Calculated properties

| Crystal | Symmetry | System | Method | Remark | Result |
|---|---|---|---|---|---|
| reaction Ru(CH2CHCHCH2)(PhEt)* → Ru(CH2CHCHCH)(PhEt)* + H* on Ru(10-15) precovered with 11.8 H per nm² | - | 1.69 nm² cell, PhEt: ethylbenzene | r²SCAN+rVV10//rev-vdW-DF2 | the same calculation in rev-vdW-DF2 missed its lab check on clean surfaces' barriers; the barrier may be too low, as DFT didn't follow the whole path | ETS − E(gas-phase reactant) -2.86 eV |
| tetragonal Ta (tantalum) | P4_2/mnm, #136 | migration of the S interstitial, ∥ [001], fastest axis | r²SCAN+rVV10 + harmonic transition-state theory on rescaled r²SCAN geometries and vibrations | not checked against measurements | log10 diffusivity (m²/s, T = 100 °C) -20.7; log10 diffusivity (m²/s, T = 400 °C) -14.3; log10 diffusivity (m²/s, T = 800 °C) -11.4; diffusion activation energy Q (from the slope of the Arrhenius plot at 400 °C) 1.06 eV; log₁₀[D₀/(m² s⁻¹)] at 400 °C -6.4 |